Computed values

Within r2SCAN+rVV10, Hg3BrF (Imm2) is found to have a mean Bader basin volume (Hg) of 29.4 Å³, a mean Bader basin volume (Br) of 31.0 Å³ and a mean Bader basin volume (F) of 13.9 Å³.
Within r2SCAN meta-GGA, SrCa2Ir (Pnma) is found to have a mean Bader basin volume (Sr) of 24.9 Å³, a mean Bader basin volume (Ca) of 19.8 Å³ and a mean Bader basin volume (Ir) of 57.1 Å³.